DFT results

- ordered Ga0.125Al0.875N (Cm), Au replacing Al (Au_Al), chemically ordered alloy, 2a site, 4 N neighbors, mean bond length 1.90 Å: r2SCAN minimum Au–N interatomic distance in charge state -1 2.17 Å, Au off-site displacement, q = -1 0.05 Å, minimum Au–N interatomic distance in charge state -2 2.21 Å, Au off-site displacement, q = -2 0.24 Å